We ran DFT-r2SCAN on Li₂O₂ (lithium peroxide) (space group P6̄m2) and found that its static permittivity is 9.4.
When Cl1 Pb2 Sb1 (space group P6̄m2) is calculated with r2SCAN+rVV10, the density is 7.44 g/cm³, the energy above competing phases is 27 meV/atom, the cohesive energy is 3.13 eV/atom and the states at Fermi level is 0.04 per eV per atom.
When TaPb7Se2 (space group P3m1) is calculated with r2SCAN+rVV10, from the Fermi surface, the mean plasma frequency is 5.62 eV.
We ran DFT-r2SCAN on HgSnF6 (space group R-3) and found that its highest vibration at Γ, without the longitudinal shift is 589 cm⁻¹, its scattering efficiency of the strongest Raman line between 120 and 400 cm⁻¹ is 44.3 10⁻⁹ per cm and steradian, its scattering efficiency of all the Raman lines between 120 and 400 cm⁻¹, longitudinal ones aside is 108.1 10⁻⁹ per cm and steradian and its share of the strongest Raman line between 120 and 400 cm⁻¹ in the spectrum's area is 23 %.
When Mg2 O6 Ta1 Tl1 (space group R3) is calculated with DFT-r2SCAN, the hole mass in the heaviest direction is 13.44 mₑ, the holes' distance to the next band at their edge is 0.08 eV, the electrons' least distance to the next band, among the states near their edge is 3.11 eV, the holes' least distance to the next band, among the states near their edge is 0.00 eV, the distance from the electrons' edge to the other spin's is 0.00 eV and the distance from the holes' edge to the other spin's is 0.00 eV.
When L12 TaCo₃ (space group Pm3̄m) is calculated with DFT-r2SCAN, the largest atomic moment is 0.84 μB, the magnetisation is 0.45 T, the size of the spin polarisation at Fermi level is 92 % and the lead of parallel spins over the best other order is 25 meV per magnetic atom.
When Ti2CH (space group R-3m) is calculated with PBEsol, quasi-harmonic to first order, the mean linear thermal expansion at 300 K by PBEsol is 5.3 10⁻⁶/K, the mean linear thermal expansion from 300 to 1000 K by PBEsol is 7.6 10⁻⁶/K and the mean Grüneisen parameter at 300 K by PBEsol is 1.02.
When Mg4HgIn (space group P4/mmm) is calculated with DFT-r2SCAN, the net moment is 0.00 μB/atom.